Relaxed structures from a DFT study of interstitial O near the interface of amorphous Al2O3 on β-Ga2O3(-201)

They can include metastable forms and reference structures, such as a clean host or a free molecule. Learned potentials proposed many of the starting structures, and made any amorphous part.

A periodic cell (Al96Ga120O325), relaxed in HSE06:
541
Lattice="10.9108 10.5813 0 -10.2616 10.5813 0 0 0 25.3893" pbc="T T T"
Al 0.47 9.952 0.021
Al 0.789 20.519 0.031
Ga -4.614 8.696 0.127
Ga 5.97 8.689 0.112
Ga 3.672 6.664 0.216
Ga 4.005 17.245 0.221
Ga -0.382 12.851 0.343
Ga -0.711 2.254 0.356
Ga 1.685 4.24 0.446
Ga -2.424 10.739 0.421
Ga 8.159 10.728 0.423
Ga 2.016 14.827 0.426
O 3.372 4.861 0.821
O -5.134 6.948 0.777
O 5.445 6.948 0.77
O 3.702 15.441 0.818
O -2.975 9.091 1.032
O 7.606 9.079 1.026
O 0.986 2.672 1.08
O 0.397 5.52 1.07
O -5.819 9.961 1.112
O 4.764 9.958 1.101
O 1.316 13.262 1.071
O 0.727 16.103 1.069
O -2.193 6.137 1.166
O 9.919 11.05 1.177
O -0.66 11.059 1.169
O -6.377 12.496 1.245
O 4.21 12.493 1.238
O -4.054 14.605 1.164
O 6.533 14.598 1.158
O -1.869 16.718 1.17
O 2.612 7.697 1.291
O -0.097 8.5 1.315
O -8.739 10.429 1.323
O 1.85 10.434 1.316
O -3.607 12.024 1.266
O 6.977 12.015 1.262
O 2.939 18.275 1.295
O 0.228 19.077 1.319
O -1.769 3.386 1.417
O -1.445 13.972 1.419
Ga -4.132 5.891 2.014
Ga -3.813 16.474 2.012
Ga -5.924 14.348 2.083
Ga 4.663 14.347 2.08
Ga 1.038 7.197 2.248
Ga -1.894 8.035 2.183
Ga -7.37 9.281 2.166
Ga 3.216 9.283 2.161
Ga -8.188 12.186 2.234
Ga 2.399 12.19 2.225
Ga 1.364 17.772 2.249
Ga -1.573 18.611 2.183
Ga -5.194 11.38 2.42
Ga 5.392 11.378 2.414
Ga -1.209 4.952 2.476
Ga -2.992 13.486 2.482
Ga 7.593 13.483 2.477
Ga -0.886 15.532 2.483
Ga 0.258 10.116 2.622
Ga 0.581 20.692 2.63
O 4.933 5.32 3.115
O -3.469 7.37 3.142
O 7.112 7.368 3.142
O 5.26 15.899 3.115
O 2.757 3.219 3.155
O 3.086 13.798 3.155
O -0.693 6.72 3.261
O -6.948 10.972 3.301
O 3.64 10.972 3.296
O -4.758 13.111 3.336
O 5.829 13.109 3.333
O -0.369 17.299 3.264
O -2.921 4.64 3.359
O 2.072 6.035 3.429
O -6.297 8.189 3.419
O 4.287 8.191 3.417
O 1.484 8.839 3.41
O -1.33 9.461 3.445
O 9.251 9.456 3.446
O -2.596 15.221 3.365
O 2.399 16.614 3.431
O 1.807 19.416 3.414
O 0.619 1.083 3.48
O -4.131 10.26 3.511
O 6.453 10.258 3.508
O 0.947 11.667 3.475
O -0.067 3.932 3.569
O 8.646 12.35 3.601
O -1.937 12.351 3.602
O 0.26 14.513 3.571
Ga 3.782 6.501 3.954
Ga -4.599 8.539 4.011
Ga 5.985 8.539 4.012
Ga 4.109 17.08 3.954
Ga -0.582 2.269 4.147
Ga 1.655 4.363 4.067
Ga -0.254 12.85 4.148
Ga 1.983 14.941 4.067
Ga -2.469 10.688 4.154
Ga 8.115 10.687 4.155
Ga -0.827 6.878 5.134
Ga -0.504 17.459 5.137
Ga -3.023 4.764 5.208
Ga 1.384 8.952 5.25
Ga -7.066 11.098 5.158
Ga 3.522 11.099 5.154
Ga -4.881 13.226 5.195
Ga 5.706 13.225 5.193
Ga -2.699 15.346 5.213
Ga 1.707 19.531 5.253
O -1.319 5.204 5.723
O 0.854 7.276 5.737
O -7.517 9.427 5.747
O 3.071 9.429 5.746
O -5.366 11.537 5.712
O 5.222 11.537 5.713
O -3.186 13.66 5.749
O 7.401 13.66 5.748
O -0.994 15.785 5.726
O 1.177 17.855 5.739
O 1.499 4.484 5.932
O 3.673 6.601 5.862
O -4.718 8.702 5.895
O 5.867 8.703 5.896
O 1.825 15.063 5.933
O 3.998 17.18 5.862
O -0.713 2.386 5.996
O -4.169 5.954 5.956
O -1.97 8.048 5.956
O 0.214 10.16 5.991
O -2.571 10.834 5.995
O 8.013 10.833 5.996
O -8.197 12.288 5.971
O 2.393 12.288 5.973
O -0.386 12.967 5.997
O -6.031 14.416 5.951
O 4.556 14.414 5.951
O -3.846 16.536 5.958
O -1.648 18.629 5.958
O 0.534 20.739 5.993
Ga 4.854 5.381 6.945
Ga -6.486 8.346 6.938
Ga 4.101 8.349 6.94
Ga 5.179 15.96 6.944
Ga 0.502 1.132 6.986
Ga 2.678 3.25 6.971
Ga -0.297 4.141 6.986
Ga 1.901 6.231 6.955
Ga -3.531 7.487 6.959
Ga 7.054 7.487 6.962
Ga -1.351 9.586 6.986
Ga 9.232 9.584 6.99
Ga -4.33 10.479 6.97
Ga 6.256 10.479 6.973
Ga 0.83 11.713 6.987
Ga -2.155 12.606 7.012
Ga 8.431 12.606 7.013
Ga 3.006 13.829 6.974
Ga 0.028 14.721 6.988
Ga 2.225 16.809 6.955
O 2.524 7.782 7.946
O 2.847 18.361 7.946
O 0.914 2.902 7.992
O -1.859 3.574 8.005
O 3.104 5.025 7.985
O 0.346 5.662 7.995
O -5.31 7.124 7.974
O 5.276 7.126 7.978
O -3.129 9.228 7.989
O 7.456 9.227 7.995
O -5.875 9.893 7.964
O 4.713 9.893 7.97
O -0.947 11.358 8.002
O 9.636 11.358 8.005
O -3.721 12.027 7.991
O 6.868 12.026 7.995
O 1.241 13.482 7.995
O -1.536 14.156 8.004
O 3.428 15.604 7.986
O 0.67 16.243 7.998
O -2.5 6.421 8.218
O -0.313 8.521 8.221
O -8.722 10.64 8.216
O 1.869 10.643 8.22
O -6.542 12.767 8.202
O 4.049 12.769 8.212
O -4.368 14.9 8.213
O 6.218 14.898 8.214
O -2.177 17.002 8.22
O 0.007 19.098 8.223
Ga -3.01 4.76 8.801
Ga -0.807 6.848 8.791
Ga 1.384 8.959 8.771
Ga -7.025 11.083 8.754
Ga 3.566 11.085 8.761
Ga -4.863 13.225 8.778
Ga 5.731 13.224 8.787
Ga -2.686 15.341 8.804
Ga -0.485 17.426 8.797
Ga 1.704 19.538 8.768
Ga -5.416 7.245 9.842
Ga 5.176 7.247 9.846
Ga 0.785 3.038 9.851
Ga 2.979 5.146 9.854
Ga -3.238 9.353 9.852
Ga 7.349 9.35 9.861
Ga -1.065 11.482 9.857
Ga 9.517 11.482 9.862
Ga 1.111 13.617 9.855
Ga 3.304 15.723 9.854
O 0.303 1.352 10.397
O 2.485 3.465 10.394
O 4.671 5.58 10.425
O -3.726 7.676 10.417
O 6.864 7.673 10.428
O -1.548 9.8 10.409
O 9.038 9.799 10.414
O 0.632 11.929 10.4
O 2.813 14.041 10.399
O 4.996 16.16 10.425
O -0.371 4.23 10.635
O -6.585 8.432 10.607
O 4.013 8.428 10.626
O 1.263 9.081 10.63
O -4.406 10.557 10.604
O 6.191 10.556 10.626
O -7.146 11.209 10.612
O 3.453 11.208 10.624
O -2.232 12.679 10.619
O 8.365 12.681 10.64
O -4.979 13.342 10.638
O 5.629 13.336 10.648
O -0.054 14.809 10.625
O 1.577 19.659 10.627
O -3.112 4.883 10.669
O 1.832 6.33 10.668
O -0.915 6.983 10.657
O -2.787 15.469 10.673
O 2.152 16.901 10.677
O -0.596 17.562 10.665
Ga -5.952 9.975 11.613
Ga 4.644 9.973 11.633
Ga -8.915 10.858 11.616
Ga 1.678 10.85 11.624
Ga -3.795 12.101 11.626
Ga -6.738 12.986 11.649
Ga -1.606 14.225 11.643
Ga -1.92 3.647 11.657
Ga 0.258 5.758 11.683
Ga -2.701 6.626 11.712
Ga 2.46 7.864 11.663
Ga -0.504 8.724 11.659
Ga 6.806 12.099 11.652
Ga 3.858 12.973 11.651
Ga -4.573 15.105 11.696
Ga 6.033 15.101 11.696
Ga 0.567 16.335 11.686
Ga -2.371 17.203 11.732
Ga 2.775 18.451 11.65
Ga -0.182 19.31 11.669
O 0.112 10.278 12.614
O -8.286 12.389 12.622
O 2.303 12.385 12.628
O 4.458 14.525 12.63
O 0.439 20.867 12.618
O -4.273 6.065 12.693
O -2.072 8.177 12.653
O -7.721 9.61 12.652
O 2.875 9.603 12.666
O -5.55 11.745 12.697
O 5.052 11.754 12.724
O -3.364 13.862 12.704
O 7.259 13.878 12.739
O -6.145 14.534 12.65
O -3.945 16.638 12.702
O -1.745 18.759 12.664
O -0.875 2.573 12.833
O -1.47 5.42 12.771
O 0.683 7.533 12.78
O -4.922 8.901 12.828
O 5.678 8.905 12.848
O -2.764 11.016 12.82
O 7.841 11.025 12.847
O -0.567 13.137 12.8
O 1.599 15.239 12.843
O -1.131 15.988 12.794
O 0.998 18.117 12.792
O 1.295 4.675 12.851
O 3.782 17.428 12.931
O 3.465 6.838 12.955
Ga -1.067 11.464 13.312
Ga 0.818 2.998 13.387
Ga -3.242 9.345 13.406
Ga 7.36 9.353 13.426
Ga 9.541 11.477 13.352
Ga 1.121 13.561 13.378
Ga 3.283 15.719 13.367
Ga 2.962 5.143 13.456
Ga -5.435 7.261 13.469
Ga 5.162 7.262 13.475
Al -7.809 9.747 14.414
Al 2.798 9.723 14.436
Al -5.622 11.788 14.499
Al 4.979 11.808 14.534
Al -3.428 13.946 14.496
Al 7.235 13.961 14.539
Al -1.442 5.503 14.594
Al 0.568 7.636 14.593
Al -1.08 16.019 14.636
Al 0.873 18.233 14.604
O -6.154 10.151 14.931
O 4.446 10.162 14.941
O -3.996 12.322 14.973
O 6.615 12.35 15.005
O -1.773 14.394 15.007
O -2.023 3.881 15.068
O 0.194 5.974 15.111
O -8.967 10.836 15.147
O 1.613 10.795 15.146
O 0.738 2.916 15.212
O 2.169 8.226 15.156
O -3.352 9.483 15.246
O -1.217 11.515 15.156
O 9.408 11.558 15.185
O 0.952 13.399 15.184
O -4.611 15.103 15.209
O 6.036 15.122 15.227
O 3.264 15.608 15.161
O 0.565 16.558 15.161
O 2.48 18.842 15.156
O 2.876 5.038 15.263
O -2.563 6.685 15.32
O -5.253 7.371 15.313
O 5.368 7.364 15.318
O 7.271 9.486 15.267
O -2.212 17.221 15.33
O -0.605 8.736 15.389
O -6.744 12.889 15.358
O 3.842 12.915 15.396
O -0.275 19.341 15.424
Al -3.802 16.625 15.913
Al -4.133 6.097 15.95
Al -8.414 12.3 16.012
Al 2.132 12.285 15.991
Al -3.023 11.213 16.112
Al 7.629 11.264 16.126
Al -0.753 13.13 16.086
Al -6.207 14.476 16.11
Al 4.486 14.511 16.101
Al -0.933 2.749 16.208
Al -5.04 9.052 16.165
Al 5.575 9.055 16.174
Al -0.101 10.313 16.172
Al 10.483 10.375 16.193
Al 1.369 5.164 16.446
Al -2.128 8.29 16.436
Al 8.465 8.275 16.438
Al 2.002 15.973 16.419
Al 2.342 8.31 16.96
O 8.32 12.849 17.047
Al 2.657 19.013 16.958
O 0.109 1.408 17.122
O -4.629 10.706 17.059
O 5.958 10.714 17.054
O 0.379 11.905 17.106
O -2.364 12.761 17.061
O -0.329 14.625 17.116
O -0.088 4.185 17.183
O -1.881 10.167 17.215
O 8.723 10.219 17.248
O 1.51 6.785 17.345
O -3.85 8.07 17.337
O 6.761 8.084 17.348
O -6.635 9.087 17.265
O 3.943 9.059 17.25
O 2.665 4.192 17.436
O -3.649 5.261 17.414
O 1.092 14.727 17.404
O 3.38 15.171 17.412
O -3.304 15.804 17.387
O 1.863 17.498 17.36
O 1.026 9.432 17.456
O 2.89 11.629 17.538
O 1.352 20.11 17.468
O -7.662 11.642 17.558
O -1.275 7.194 17.713
O 5.534 14 17.708
O -5.168 14.102 17.677
O -0.951 17.761 17.724
Al -6.172 10.748 17.926
Al 4.398 10.744 17.896
Al -3.295 13.971 18.106
Al 7.353 13.954 18.107
Al 1.37 10.995 18.276
Al -9.197 11.067 18.312
Al -2.37 5.945 18.378
Al -2.06 16.51 18.393
Al 3.817 4.126 18.736
Al 0.335 7.429 18.688
Al 0.651 18 18.712
Al -2.472 11.126 18.801
Al 8.147 11.092 18.841
Al 4.344 14.767 18.768
Al -0.348 4.11 18.915
Al -0.081 14.667 18.941
O -2.099 4.254 18.982
Al -3.956 8.272 19.116
Al 6.632 8.274 19.12
O -1.852 14.835 19.081
O -3.646 12.491 19.186
O 7.017 12.466 19.207
O 0.124 5.75 19.559
O 2.108 7.909 19.625
O 4.689 11.039 19.648
O 0.387 16.333 19.562
O 4.177 5.571 19.672
O -3.097 6.812 19.734
O -5.654 8.364 19.729
O 4.924 8.354 19.707
O -3.035 9.636 19.694
O 7.567 9.618 19.722
O -5.899 11.04 19.674
O 4.633 16.193 19.73
O -2.794 17.39 19.734
O 2.443 18.466 19.682
O 0.475 2.869 19.855
O -0.28 8.588 19.924
O 1.486 10.758 19.946
O 9.501 11.248 19.899
O -1.121 11.27 19.877
O 0.76 13.447 19.88
O 0.059 19.169 19.934
O -9.076 10.76 19.972
O -6.778 13.531 20.011
O 3.825 13.564 19.96
Al 3.614 7.188 20.119
Al -6.946 7.189 20.163
Al 5.566 12.639 20.265
Al -5.05 12.655 20.296
Al 1.938 3.072 20.829
Al 1.234 9.113 20.84
Al -6.166 9.731 20.809
Al 4.415 9.728 20.786
Al 2.274 13.661 20.786
Al -0.046 1.267 20.925
Al -1.526 9.616 20.858
Al 9.076 9.594 20.883
Al 0.263 11.866 20.898
Al 1.574 19.683 20.858
O -4.462 14.303 20.988
O 6.145 14.294 20.977
Al 0.328 5.825 21.307
Al 0.644 16.403 21.308
Al 5.025 5.304 21.351
Al -2.584 6.509 21.405
Al 5.396 15.892 21.388
Al -2.277 17.069 21.403
O 2.002 15.252 21.646
O 1.662 4.661 21.676
O -1.341 5.241 21.84
O 4.095 6.872 21.801
O -7.661 9.435 21.784
O 2.918 9.435 21.759
O -6.476 6.875 21.852
O -1.93 8.045 21.927
O 0.016 10.252 21.912
O 1.916 12.422 21.937
O -1.021 15.819 21.859
O -1.608 18.603 21.928
O 0.349 20.816 21.936
O 1.568 1.833 21.968
O 0.908 7.322 22.005
O 5.728 12.045 21.966
O -4.864 12.061 21.99
O 1.222 17.895 22.019
O 6.406 6.24 22.085
O -4.15 6.253 22.109
O -5.037 9.332 22.096
O 5.542 9.323 22.076
O -1.089 2.206 22.247
O -0.765 12.793 22.245
O 8.152 10.536 22.332
O -2.438 10.552 22.325
Al 6.488 10.644 22.748
O 4.284 4.419 22.779
Al -5.089 7.664 22.844
Al 5.484 7.652 22.821
Al -4.095 10.66 22.759
Al -4.659 13.724 22.774
Al 5.931 13.699 22.761
O 4.625 14.986 22.777
Al -1.697 3.734 22.903
Al -1.374 14.315 22.909
Al 2.643 4.764 23.176
Al -0.992 11.231 23.212
Al 9.59 11.225 23.224
Al 2.978 15.349 23.154
O -3.395 3.685 23.49
Al 3.107 9.416 23.548
O -3.071 14.28 23.501
Al -7.477 9.415 23.572
Al 1.734 1.724 23.69
Al 0.979 7.378 23.735
Al -1.953 8.309 23.672
Al 2.064 12.312 23.66
Al 1.304 17.95 23.745
Al -1.632 18.877 23.673
O -3.658 7.988 23.999
O 6.919 7.975 23.983
O -7.21 11.12 24.114
O 3.377 11.119 24.095
O 2.378 14.001 24.135
O 2.05 3.415 24.155
O 2.196 6.141 24.217
O -0.719 7.051 24.243
O -6.307 8.178 24.209
O 4.269 8.167 24.182
O 2.527 16.714 24.216
O 1.532 8.958 24.26
O -0.397 17.625 24.252
O 1.857 19.53 24.273
O 0.237 1.027 24.367
O -0.846 4.156 24.413
O -1.162 9.738 24.403
O 9.419 9.726 24.41
O 0.569 11.617 24.352
O -4.993 13.008 24.418
O 5.597 12.989 24.406
O -0.517 14.727 24.423
O -4.387 10.511 24.511
O 6.192 10.495 24.499
O 8.587 12.249 24.686
O -1.999 12.259 24.685
Al 4.811 11.548 25.145
Al 7.143 13.452 25.146
Al -5.77 11.56 25.152
Al -3.442 13.46 25.154
Al -1.002 5.666 25.298
Al -0.678 16.24 25.305
